Q: What does HSE06+D3 give for AuGaS2 (Ibam)?
A: The ρ_calc is 6.192 g/cm3, the ⟨dNN⟩ is 2.307 Å, the cell length a is 6.455 Å, the lattice parameter b is 8.980 Å, the lattice parameter c is 6.122 Å and the average nearest-neighbor distance around Ga (CN = 4) is 2.302 Å.

Q: What does r²SCAN give for La4Rh4InGa (C2/m)?
A: The ρ_calc is 8.411 g/cm3, the ⟨dNN⟩ is 2.740 Å, the cell length a is 9.762 Å, the lattice parameter b is 6.022 Å, the lattice parameter c is 7.736 Å and the interaxial angle β in the conventional cell is 90.24 °.